Simulation summary

tetragonal CoGa2 (I4/mmm, no. 139) by r²SCAN => resistivity times mean free path along worst axis 37.2 ×10⁻¹⁶ Ω m²
monoclinic AlNbNi4 (C2/m, no. 12) by r²SCAN => resistivity times mean free path along worst axis 21.4 ×10⁻¹⁶ Ω m²